DFT results

Task: estimate the r2SCAN+rVV10 result for a polar Pca2_1 Hf0.5Zr0.5O2(001) slab between the Ta faces of two TaN(111) electrodes shorted together (8 cation planes thick, ordered alloy, rock-salt TaN strained to fit the film, abrupt single-domain model, polarization counted from cubic fluorite, polarized from bottom to top, with one O moved from the film's outermost layer into the electrode at the bottom interface, one per 79 Å², neutral cell) (remark: not checked against measurements; an electrode reconstructed; the defect is spread over several sites).
Answer: distance from the moved O to the nearest N (after relaxation) 2.76 Å